DFT results

ErPdSb (space group No. 216); r2SCAN+rVV10; energy given off on taking up N2: 2.86 eV per molecule
Pd<sub>2</sub>PtY (space group No. 131); r2SCAN; energy given off on taking up N2: 0.84 eV per molecule; mass that the first step takes up as N2: 0.7 %
CaCu<sub>2</sub>Ge<sub>2</sub> (space group No. 139); r2SCAN+rVV10; energy given off on taking up N2: 1.39 eV per molecule